Computed values

GGA-PBE run on TiPtSe2Te2, Bi substituting for Te (next to 3 Ti) in a sheet, substitution level 1/8 finished: density of states within about 0.4 eV of the Fermi level = 0.385 states/eV per atom
r²SCAN run on IrPt3Si4 [Pm] finished: density of states within about 0.4 eV of the Fermi level = 0.210 states/eV per atom
revPBE run on tetragonal WSi2 [I4/mmm], under -3.6% of biaxial strain in the (001) plane finished: density of states within about 0.4 eV of the Fermi level = 0.147 states/eV per atom
GGA-PBE run on ordered Hf0.5Ti0.5VO4 [Cmm2] finished: density of states within about 0.4 eV of the Fermi level = 0.359 states/eV per atom, spin polarisation near the Fermi level = 95.51 %
LDA run on alpha-MoSi2 [I4/mmm], neutral Si vacancy, 27-atom cell finished: density of states within about 0.4 eV of the Fermi level = 0.370 states/eV per atom
r²SCAN+rVV10 run on CrZn3As2Cl2 [Cmm2] finished: density of states within about 0.4 eV of the Fermi level = 0.215 states/eV per atom, spin polarisation near the Fermi level = 94.04 %, largest spin moment on one atom = 3.461 μB
GGA-PBEsol run on ordered TiGa0.25Al0.75 [Cmmm], neutral Al vacancy (next to 2 Al, 2 Ga and 8 Ti), 32 atoms/cell finished: density of states within about 0.4 eV of the Fermi level = 0.888 states/eV per atom
GGA-PBEsol run on ordered TiTa0.5Nb0.5Si4 [Pm] finished: density of states within about 0.4 eV of the Fermi level = 0.402 states/eV per atom, energy of mixing from TiNbSi4 and TiTaSi4 in the P21/m structure = -0.440 meV/atom
WC run on VWSi2C4 [P3m1], neutral C vacancy (next to 3 Si and 1 V), 32 atoms/cell finished: density of states within about 0.4 eV of the Fermi level = 0.471 states/eV per atom
GGA-PBEsol run on Ti3IrSi4 [Pm], neutral Ti vacancy (site 2 of 3), 32 atoms/cell finished: density of states within about 0.4 eV of the Fermi level = 0.515 states/eV per atom
r²SCAN run on Mo3CrN4 [P-3m1], Al substituting for Cr, substitution level 1/4 finished: density of states within about 0.4 eV of the Fermi level = 0.424 states/eV per atom
optB88-vdW run on Hf8C5 [R-3m] finished: density of states within about 0.4 eV of the Fermi level = 0.411 states/eV per atom